DFT results

According to DFT-r2SCAN, Na2Pd(SeO4)2 [P-1] has a valence-band separation E_v1 − E_v2 of 0.06 eV. At the DFT-r2SCAN level, Pt4Cu3Ga [I4/mmm] shows an elastic modulus c11 of 294 GPa, an elastic modulus c12 of 169 GPa, an elastic modulus c13 of 194 GPa, an elastic modulus c33 of 229 GPa, an elastic modulus c44 of 93.8 GPa and an elastic modulus c66 of 95.0 GPa.